crystal  symmetry  system  theory  remark  result
hexagonal La2O3  P-3m1  Va_{O}-N_{O} associate, charge 0, spin 1/2, on the O site with 6 La at a mean 2.73 Å and the O site with 4 La at a mean 2.39 Å, about Cs symmetry, nucleus: La with 6 O at 2.30 to 2.71 Å, 3.91 Å from the atom with the most spin, mean of 2 alike  r2SCAN on HSE06 geometries  -  net spin within the atom's Voronoi cell 0.130 electrons
4H-SiC  -  Nb_{Si} center, 4H polytype, charge -1, spin 1, on the quasi-cubic site of Si, about C3v symmetry, nucleus: Nb with 5 C at 2.08 to 2.78 Å, part of the defect and with the most spin  r2SCAN on HSE06 geometries  -  net spin within the atom's Voronoi cell 1.235 electrons
monoclinic HfO2  -  Sr_{Hf}-F_{O} associate, charge 0, spin 1/2, on the O site with 3 Hf at a mean 2.08 Å, about C1 symmetry, nucleus: Hf with 7 O at 2.03 to 2.27 Å, 3.91 Å from the atom with the most spin  HSE06 hybrid DFT  this charge is never the stable one  net spin within the atom's Voronoi cell 0.006 electrons; PAW-sphere p spin population of the atom 0.002 electrons; integrated d spin density inside the atomic PAW sphere 0.004 electrons
HfSiO4  I41/amd  F on O's site next to Y on Hf's site, charge +1, spin 1/2, about Cs symmetry, nucleus: Y with 7 O at 2.16 to 2.45 Å and 1 F at 2.30 Å, part of the defect, 2.45 Å from the atom with the most spin  DD-PBE0 on HSE06 geometries  -  net spin within the atom's Voronoi cell -0.005 electrons